DFT results

| formula | symmetry | case | method | remark | result |
|---|---|---|---|---|---|
| Co2Ga2Ge | P-3m1 | Si substituting for Ga, 1 in 12 | r2SCAN+rVV10+SOC | - | density of states within about 0.4 eV of the Fermi level 0.576 states/eV per atom |
| BaMg5Al2 | Immm | Si substituting for Al, 1 in 16 | HSE06 hybrid DFT | - | density of states within about 0.4 eV of the Fermi level 0.349 states/eV per atom |
| Ba2FeTaO6 | P4/mmm | neutral O vacancy (next to 2 Fe), 30-atom cell | HSE06 hybrid DFT | not the ground state | density of states within about 0.4 eV of the Fermi level 0.057 states/eV per atom; spin polarisation near the Fermi level -79.54 %; net spin moment of the cell 13.04 μB; largest spin moment on one atom 3.912 μB |
| Ga5P2Sb3 | R3m | (11-20) surface, 8.3 Å film | HSE06 hybrid DFT | - | electron affinity 3.78 eV |
| Fe3Co4NiB4 | Amm2 | - | r2SCAN meta-GGA | - | density of states within about 0.4 eV of the Fermi level 0.588 states/eV per atom; spin polarisation near the Fermi level -56.11 %; largest spin moment on one atom 2.572 μB |
| Nb4W2Mo3 | P-3m1 | Zr substituting for Nb (14-fold site), 1 in 16 | optB88-vdW | doubtful: it includes the strain energy of another functional's geometry | substitution energy 0.32 eV |
| CdNa2STe (11-20) | P3m1 | slab thickness = 4.6 Å | DFT (PBEsol) | - | calculated smallest direct gap 2.041 eV |
| AlScO3 perovskite | Pnma | substitutional hydrogen impurity at the oxygen site (site 1 of 2), 1/24 substitution | HSE06 hybrid DFT | - | lattice constant a 5.210 Å; lattice constant b 7.229 Å; lattice constant c 4.924 Å; mean distance from the doped site to its 4 nearest neighbours 2.043 Å; change in volume per atom 0.263 % |
| SnGeTe3 | Ima2 | - | MS-PBEl | - | density of states within about 0.2 eV of the Fermi level 0.386 states/eV per atom |
| Pb4SSe3 (010) | C2/m | slab thickness = 4.3 Å | SCAN | - | electron affinity 3.17 eV |
| UNiO4 | Imma | neutral Ni-on-U antisite, 24-atom cell | TASK | - | net spin moment of the cell 6 μB; largest spin moment on one atom 1.271 μB |
| AuRbS2 (100) | Cmcm | slab thickness = 8.5 Å | DFT (PBEsol) | - | calculated smallest direct gap 0.759 eV |